Computed values

r2SCAN+U predicts that the (0001) surface of α-Fe2O3 (R-3c) (ending in Fe over 3 O) has an energy of occupied surface states above the valence band maximum of 0.23 eV, an offset of the empty surface band minimum below the bulk CBM of 0.44 eV and a tensile surface stress τ averaged over in-plane directions of -2.2 N/m.

r2SCAN with HSE06 band edges predicts that an interstitial H atom in GaAl2N3 (Cm, No. 8) (growth conditions most conducive to defect formation) has an E_form at the VBM (q = +1) of -0.07 eV, an E_form at the VBM (q = 0) of 3.57 eV and an E_form at the VBM (q = -1) of 5.75 eV.